Calculated properties

Within DFT (r2SCAN), HfW in P4/mmm is found to have an E_form of 0.36 eV atom⁻¹. tetragonal RuNiPt2 in P4/mmm was studied in DFT (LDA) (remark: doubtful: it includes the strain energy of another functional's geometry), where its E_form equals 0.07 eV atom⁻¹. Within DFT-PBE, cubic PbVO3 in Pm-3m (spins alternating (001) planes) is found to have a net magnetic moment μ of 0.00 Bohr magnetons per atom. tetragonal Ca2TiCrO6 in P4/mmm was studied in DFT-PBEsol, where its density of states within about 0.2 eV of the Fermi energy equals 0.303 states/eV per atom, its spin polarization ratio near the Fermi energy equals 99.60 % and its highest spin moment of any atom equals 1.554 μB. Within DFT-PBE, HfMoP2 in Imm2 is found to have an a of 3.265 Å, a length of lattice vector b of 3.428 Å, a lattice parameter c of 11.59 Å, a crystal density of 8.610 g cm⁻³, a mean nearest-neighbor separation of 2.510 Å and a shortest Hf–X distance (X in the first shell) of 2.593 Å. rhombohedral Sc2InGa2N5 in R-3m was studied in LAK (remark: doubtful: it includes the strain energy of another functional's geometry), where its E_form equals -0.87 eV atom⁻¹. theta-Al2O3 in C2/m (+4.5% biaxial strain in the (001) plane, other dimensions held) was studied in PET-OMat-S (machine-learned potential), where its strain energy equals 51.06 meV per atom and its mean in-plane stress σ∥ (positive = tensile) equals 17.41 GPa. monoclinic Sn2Ge2Se3Te3 in Cm was studied in DFT (LDA), where its E_form equals -0.19 eV atom⁻¹. tetragonal NbNiSi2 in I-4m2 was studied in DFT-PBE, where its V/N equals 13.6 Å³/atom. Within r2SCAN+D3(BJ), monoclinic WReS4 in Cm (+3% biaxial strain in the (100) plane) is found to have a V/N of 18.5 Å³/atom. Within rVV10, CrPtS4 in P2/m is found to have an a of 5.103 Å, a length of lattice vector b of 3.549 Å, a lattice parameter c of 6.086 Å, a crystal density of 5.654 g cm⁻³, a mean nearest-neighbor separation of 2.400 Å and a β (conventional cell) of 90.31 deg. Within PET-OMat-S (machine-learned potential), hexagonal CoNi4Cu5 in P-6m2 is found to have an E_form of 0.05 eV atom⁻¹.